According to r2SCAN meta-GGA, VWRe in P4mm, No. 99 has a magnetization M of 0.00 μB/atom.
At the r²SCAN+rVV10 level, Hg<sub>2</sub>SnCl<sub>6</sub> in C2/m, No. 12 shows a computed E<sub>g</sub> of 2.67 eV.
According to r2SCAN meta-GGA, olivine Lu<sub>2</sub>ZnS<sub>4</sub> has a high-frequency dielectric constant of 5.63, a lowest zone-centre optical mode frequency of 42 cm⁻¹ and a maximum zone-center phonon frequency with LO-TO splitting of 375 cm⁻¹.
According to DFT (PBE), ScZr<sub>2</sub>Ru<sub>2</sub>Cu in P-3m1, No. 164 has a mean atomic volume of 17.3 Å³/atom.
At the a switching path (energies and Berry phases in r²SCAN+D4) level, γ-aluminum oxyhydroxide in Cmc2<sub>1</sub>, No. 36 shows an intrinsic coercive field of 45.4 MV/cm.
At the r2SCAN meta-GGA level, Sr<sub>2</sub>AsCl in I4<sub>1</sub>/amd, No. 141 shows a calculated density of 3.83 g/cm3 and an energy above the convex hull of competing phases of -35 meV/atom.
According to r²SCAN+rVV10, Na<sub>2</sub>(NO<sub>3</sub>)Cl in P2/c, No. 13 has a mean atomic volume of 14.9 Å³/atom.
At the r²SCAN+rVV10 level, Na<sub>2</sub>CdSn in P4/nmm, No. 129 shows a calculated density of 4.74 g/cm3, an energy above the convex hull of competing phases of 70 meV/atom, a crystal binding energy relative to isolated atoms of 1.96 eV/atom and a total DOS at the Fermi energy of 0.18 per eV per atom.